PbGa2Br4 (space group No. 65) by r2SCAN+rVV10 → volume 33.4 Å³ per atom
CaTa2(BO3)4 (space group No. 2) by DFT-r2SCAN → volume 11.6 Å³ per atom
ScCd3 (space group P63/mmc) by phonons alone in r2SCAN, at 300 K → mean free path of electrons at 300 K in r2SCAN 8.5 nm
Sn2Ge3O8 (space group No. 166) by DFT-r2SCAN → volume 15.7 Å³ per atom
AgGaI4 (space group No. 82) by r2SCAN+rVV10 → largest coupling of a longitudinal thickness vibration 0.8 %, largest longitudinal piezoelectric strain coefficient 7.2 pC/N, largest longitudinal piezoelectric stress coefficient 0.10 C/m², largest transverse coefficient e31,f of a clamped film 0.13 C/m², largest longitudinal piezoelectric voltage coefficient 134.9 mV m/N, largest harvesting figure e31,f²/ε 0.3 GPa
Rb2BaCeO4 (space group No. 12) by DFT-r2SCAN → volume 20.0 Å³ per atom
Zr3N (space group No. 194) by DFT-r2SCAN → magnetic moment 0.00 μB per atom
YNiSi (space group No. 187) by DFT-r2SCAN → magnetic moment 0.00 μB per atom
Ca2OsH7 (space group No. 42) by DFT-r2SCAN → density 4.44 g/cm³, cohesive energy 3.32 eV/atom, states at Fermi level 0.274 per eV per atom
Na2CdSn (space group P63/mmc) by HSE06 with spin-orbit coupling → band gap by HSE06 with spin-orbit coupling 0.00 eV, inversion energy by HSE06 (negative if inverted) -0.02 eV, topological band gap by HSE06 0.00 eV
HfZrBI2 (space group P3m1) by optB86b-vdW → magnetic moment 0.00 μB per atom
Ca2BCF3 (space group No. 64) by DFT-HSE06 → calculated band gap 1.82 eV
Li2CaPb (space group No. 225) by DFT-r2SCAN → density 5.06 g/cm³, energy above competing phases -35 meV/atom, states at Fermi level 0.02 per eV per atom
Ni3CdIn2 (space group No. 191) by r2SCAN+rVV10 → formation energy -0.10 eV per atom
TcRh4 (space group No. 166) by DFT-r2SCAN → magnetic moment 0.00 μB per atom
GeBrF (space group P212121) by r2SCAN+rVV10 → volume 22.8 Å³ per atom
K2CaTiO4 (space group No. 82) by DFT-r2SCAN → formation energy -2.73 eV per atom
Na2InBr3 (space group Immm) by vdW-DF-cx → density 3.71 g/cm³, energy above competing phases 38 meV/atom
Ac4Bi3Po (space group No. 221) by r2SCAN+rVV10 → magnetic moment 0.00 μB per atom
Li2RhSn (space group No. 216) by anisotropic Eliashberg theory in PBEsol → superconducting temperature by anisotropic Eliashberg theory 0.1 K
IrSbS (space group No. 31), temperature: 300 by Boltzmann equation in r2SCAN → mean lattice thermal conductivity in r2SCAN at 300 K 25.9 W/(m K)
LiTbCr2O8 (space group P-4n2) by DFT-r2SCAN → volume 14.6 Å³ per atom
Ba2NiTiO5 (space group No. 47) by r2SCAN+rVV10 (remark: the magnetic order is undecided) → magnetic moment 0.00 μB per atom
GaSe (space group P-3m1) by an independent-particle absorption spectrum (r2SCAN+rVV10, shifted to HSE06's gap) → birefringence at 589 nm 0.028, refractive index at 589 nm 2.90, calculated height of the onset of absorption above the band gap 0.29 eV; vs expt.: GaSe (P-6m2): size of the birefringence = 0.34; GaSe (phase not stated): refractive index = 2.6 (mid-infrared)